Simulation summary

intermediate in the gas-phase ligand-exchange reaction RhCl3 + Al(N(CH3)2)3 → Rh(N(CH3)2)Cl2 + Al(N(CH3)2)2Cl, singlet, with both the old and the new bonds by ωB97X-D3(BJ) -> Rh-Cl distance (bond that the reaction breaks) 2.50 Å, Rh-Cl Mayer bond order (bond that the reaction breaks) 0.53, Al-N distance (bond that the reaction breaks) 1.92 Å, Al-N Mayer bond order (bond that the reaction breaks) 0.62, Rh-N distance (bond that the reaction forms) 2.01 Å, Rh-N Mayer bond order (bond that the reaction forms) 0.81